Sr4P2O (101)/Nb2O5 (100) by r2SCAN+rVV10 -> ideal work of separation (W_sep) 1.54 J/m², shortest interatomic distance across the interface 1.93 angstrom, interface dipole potential step ΔV -2.32 eV
R-3m CdCl2(0001) on C2/c BiO2(111) by r2SCAN+rVV10 -> ideal work of separation (W_sep) 0.311 J/m², shortest interatomic distance across the interface 3.01 angstrom, interface dipole potential step ΔV -0.369 eV
LiCl (100)/NdBO3 (101) by r2SCAN+rVV10 -> ideal work of separation (W_sep) 0.590 J/m², shortest interatomic distance across the interface 1.89 angstrom, interface dipole potential step ΔV 0.699 eV
TiW (100) [bcc (100)]/cubic GaN (100), fit 2 by r2SCAN+rVV10 (remark: this method failed a lab check: work of separation) -> ideal work of separation (W_sep) 5.82 J/m²
HfRu (100)/WO3 (001) by r2SCAN+rVV10 (remark: this method failed a lab check: work of separation) -> ideal work of separation (W_sep) 2.66 J/m²
Tl (0001) deposited on Li2O (111) (antifluorite type) by r2SCAN+rVV10 (remark: this method failed a lab check: a work of adhesion's change between two substrates) -> separation work 0.360 J/m², work of adhesion (lesser of the work of separation and twice the metal surface energy) 0.357 J/m², contact angle (CA) 104 °
SrSe (100)/AlSb (110), fit 2 by r2SCAN+rVV10 -> ideal work of separation (W_sep) 0.327 J/m², shortest interatomic distance across the interface 2.54 angstrom, interface dipole potential step ΔV -1.08 eV
P-3m1 SnS2(0001) on P63/mmc MoS2(0001) by r2SCAN+rVV10 -> ideal work of separation (W_sep) 0.267 J/m², shortest interatomic distance across the interface 3.45 angstrom, interface dipole potential step ΔV -0.0387 eV
F-43m ZnS(100) on Fm-3m CaO(100) by r2SCAN+rVV10 -> ideal work of separation (W_sep) 0.911 J/m², shortest interatomic distance across the interface 1.96 angstrom, interface dipole potential step ΔV 2.26 eV
Sr3V2O8 (01-12)/AlGaN2 (100) [wurtzite (11-20)] by r2SCAN+rVV10 -> ideal work of separation (W_sep) 1.38 J/m², shortest interatomic distance across the interface 1.82 angstrom, interface dipole potential step ΔV -1.32 eV
K2O (110)/CsBr (110), fit 2 by r2SCAN+rVV10 -> ideal work of separation (W_sep) 0.325 J/m², shortest interatomic distance across the interface 2.93 angstrom, interface dipole potential step ΔV -0.458 eV
hexagonal CdS (11-20)/MnF2 (110) by r2SCAN+rVV10 -> ideal work of separation (W_sep) 0.702 J/m², shortest interatomic distance across the interface 2.30 angstrom, interface dipole potential step ΔV -0.428 eV
Ni3N (10-11)/SnO2 (101) by r2SCAN+rVV10 (remark: this method failed a lab check: work of separation) -> ideal work of separation (W_sep) 2.42 J/m²
Ir (001) deposited on ZrO2 (100) (polar orthorhombic hafnia structure) by r2SCAN+rVV10 (remark: this method failed a lab check: a work of adhesion's change between two substrates) -> separation work 2.02 J/m², work of adhesion (lesser of the work of separation and twice the metal surface energy) 2.02 J/m², contact angle (CA) 116 °
ZnF2 (100)/AgInTe2 (110) by r2SCAN+rVV10 -> ideal work of separation (W_sep) 0.473 J/m², shortest interatomic distance across the interface 2.21 angstrom, interface dipole potential step ΔV 0.718 eV
Fm-3m CaF2(111) on P-3m1 Mg3Sb2(0001) by r2SCAN+rVV10 -> ideal work of separation (W_sep) 0.647 J/m², shortest interatomic distance across the interface 1.94 angstrom, interface dipole potential step ΔV -0.997 eV